DFT results

[rev-vdW-DF2] MeSH adsorbed on Ru(0001), with a quarter layer of O in hcp hollows (2×2), coverage 0.99 per nm², intact (remark: not checked against measurements): adsorption energy (negative if bound) = -1.50 eV